Simulation summary

r2SCAN+U run on FeV₄O₁₂ (space group P1) finished: hole mass (along c) = 2.3 m_e, hole mass (at 13° from b) = 28 m_e
r2SCAN+rVV10 run on NpSnCl₆ (space group R3̄) finished: hole mass (in the ab plane) = 2.2 m_e, hole mass (along c) = 2.3 m_e
r2SCAN run on Rb3Ca2CdF9 (space group P-3m1) finished: hole mass (in the ab plane) = 7.0 m_e, hole mass (along c) = 7.7 m_e
r2SCAN+rVV10 run on In₂Te₃ (space group I4₁md) finished: hole mass (in the ab plane) = 0.57 m_e, hole mass (along c) = 1.6 m_e [experiment: In2Te3 (F-43m): hole mass 1.23 m_e (300 K); In2Te3 (α, F-43m): hole mass 1.23 m_e (334 K, Hall effect)]
r2SCAN+rVV10 run on C₁₇H₁₄FeO₃ (space group P1̄) finished: hole mass (at 10° from [111]) = 10 m_e, hole mass (at 15° from [01−1]) = 21 m_e
r2SCAN+U+rVV10 run on KCu₂TiCl₈ (space group P1̄) finished: hole mass (at 4° from the normal to the bc plane) = 2.4 m_e, hole mass (along c) = 6.4 m_e
r2SCAN+U run on SrFeTeO₆ (space group C2) finished: hole mass (at 2° from a) = 3.4 m_e, hole mass (along b) = 9.2 m_e, hole mass (at 2° from the normal to the ab plane) = 22 m_e
r2SCAN+rVV10 run on K₂Tl₂PbCl₆ (space group C2/m) finished: hole mass (along [101]) = 0.70 m_e, hole mass (along b) = 5.1 m_e, hole mass (at 2° from [10−1]) = 18 m_e
r2SCAN+U+rVV10 run on CoAl₂Br₈ (space group C2/m) finished: hole mass (at 25° from c) = 4.3 m_e, hole mass (along b) = 5.3 m_e, hole mass (at 2° from [101]) = 11 m_e
r2SCAN+U+rVV10 run on KNaWCl₆ (space group P3̄1c) finished: hole mass (in the ab plane) = 3.7 m_e, hole mass (along c) = 6.5 m_e
r2SCAN+U run on PbNiPdO4 (space group Imma) finished: hole mass (along b) = 0.40 m_e, hole mass (along c) = 1.1 m_e, hole mass (along a) = 1.8 m_e
r2SCAN+U run on Na2CoU2(C2O4)6·4H2O (space group P-1) finished: hole mass (at 3° from a) = 6.2 m_e
r2SCAN run on Eu₂CuGe₄O₁₂ (space group P1̄) finished: hole mass (at 11° from [1−11]) = 2.1 m_e, hole mass (at 24° from [10−1]) = 5.6 m_e, hole mass (at 17° from b) = 22 m_e
r2SCAN+rVV10 run on PuI₄ (space group P1̄) finished: hole mass (along c) = 0.79 m_e, hole mass (at 13° from the normal to the ac plane) = 9.1 m_e, hole mass (at 9° from the normal to the bc plane) = 16 m_e
r2SCAN+rVV10 run on C12H9FOS2 (space group P21) finished: hole mass (along b) = 5.9 m_e, hole mass (at 5° from a) = 13 m_e, hole mass (at 5° from the normal to the ab plane) = 30 m_e
r2SCAN+U run on NiFeV₄O₁₂ (space group C2) finished: hole mass (at 3° from a) = 12 m_e, hole mass (along b) = 13 m_e
r2SCAN run on RbLi₆TaO₆ (space group R3̄m) finished: hole mass (in the ab plane) = 1.6 m_e, hole mass (along c) = 4.4 m_e
r2SCAN run on ordered Ba₀.₅Ca₀.₅CrO₄ (space group P3̄m1) finished: hole mass (in the ab plane) = 1.8 m_e
r2SCAN+rVV10 run on FrNaHgSe2 (space group Cmme) finished: hole mass (along b) = 0.97 m_e, hole mass (along c) = 1.5 m_e, hole mass (along a) = 14 m_e
r2SCAN+rVV10 run on C₄H₈AgNO₂S (space group P2₁2₁2₁) finished: hole mass (along b) = 2.6 m_e, hole mass (along a) = 3.6 m_e, hole mass (along c) = 9.1 m_e
r2SCAN+rVV10 run on Cs2KUSe4 (space group P2/m) finished: hole mass (along c) = 1.0 m_e, hole mass (along b) = 1.1 m_e, hole mass (normal to the bc plane) = 2.2 m_e
r2SCAN+rVV10 run on TlSrBr2Cl (space group Cmcm) finished: hole mass (along a) = 1.4 m_e, hole mass (along b) = 1.5 m_e, hole mass (along c) = 1.7 m_e
r2SCAN+rVV10 run on C₁₀H₆CrO₅ (space group P1̄) finished: hole mass (at 7° from c) = 42 m_e
r2SCAN run on Mg₂ZrO₄ (space group C2/m) finished: hole mass (at 29° from the normal to the bc plane) = 0.56 m_e, hole mass (along b) = 2.0 m_e, hole mass (at 29° from c) = 8.5 m_e